Compound; Symmetry; Method; Result
Ir3La6Rh; P21/m; r2SCAN meta-GGA; cell volume per atom 29 Å³ per atom
Au3Ba2Ga4Pd; P-4m2; r2SCAN meta-GGA; "shortest Au–Ga distance 2.60 Å; shortest Pd–Ga distance 2.60 Å; shortest Ba–Pd distance 3.48 Å"
CCsNpO5; P63/mmc; r²SCAN+U; "Vzz(Cs) 3.26 ×10²¹ V/m²; asymmetry parameter η of the Cs EFG tensor 0.26; Cs NQCC (absolute value) 0.270 MHz; maximum cesium nuclear quadrupole resonance (NQR) frequency 0.057 MHz; Vzz(C) 2.85 ×10²¹ V/m²; asymmetry parameter η of the C EFG tensor 0.01"
ordered CsIn0.5Ga0.5Br3; Fm-3m; r²SCAN+rVV10; "mean Bader effective charge QB of Cs 0.87 e; mean Bader effective charge QB of In 1.46 e; mean Bader effective charge QB of Ga 0.74 e; mean Bader effective charge QB of Br -0.66 e"
Na2FeAtO6; P21/c; r²SCAN+U; cell volume per atom 12 Å³ per atom
Cl8Ga2Mn; Pc; r²SCAN+U+rVV10; "second-order elastic constant C44 8.5 GPa; second-order elastic constant C55 9.4 GPa; second-order elastic constant C66 7.3 GPa; second-order elastic constant C15 2.1 GPa; second-order elastic constant C25 -1.3 GPa; second-order elastic constant C35 -0.4 GPa"
Dy6FeTe2; P-62m; r²SCAN+rVV10; density of states at the Fermi level 0.72 per eV per atom
GaNa3O6Rh2; C2/m; r2SCAN meta-GGA; valence-band separation Ev1 − Ev2 0.02 eV